Computed values

PBEsol ΔSCF on r²SCAN+rVV10 geometries predicts that an F atom (bonded to C of the surface) of reacted ClF3 (split into ClF (with no bond to the surface), CH3F (with CH3 from the slab, with no bond to the surface) and F (on Si)) on (101) face of alpha-cristobalite (SiO2) bearing 4.9 silicon-bonded CH3 groups per square nanometer (surface coverage 0.61 nm⁻²) (remark: not checked against measurements; other products may be lower) has a shift in fluorine 1s binding energy from the average for nonequivalent fluorine atoms bonded to chlorine in ClF3 vapor of -1.69 eV.

HSE06 ΔSCF on r²SCAN+rVV10 geometries gives an F atom (in F4HMoO; bonded to Mo) of the adsorbed product of the step O-MoF5* + H2O → O-MoF4(OH)* + HF (earlier: MoF6 binds at O-H and loses F as HF) on hydroxylated α-Al2O3(0001), with 15.3 bridging OH per nm² (coverage 0.73 per nm²) (remark: not checked against measurements; the product may have lower forms; less sure, as electrons probably drifted into a level that the hole pulls down) a F 1s binding energy shift relative to F bonded to Mo in gas-phase MoF6 of -4.37 eV.

HSE06 ΔSCF on r²SCAN+rVV10 geometries predicts that an F atom (bonded to Hf of the surface; accepting an H bond from O) of reacted XeF2 (split into Xe (on Hf) and 2 × F (on Hf)) on surface-hydroxylated m-HfO2(-111) (2.3 OH_t and 2.3 OH_br per nm²) (surface coverage 0.76 nm⁻²) (remark: not checked against measurements; other products may be lower) has a F 1s binding energy shift relative to F bonded to Xe in gas-phase XeF2 of -1.57 eV.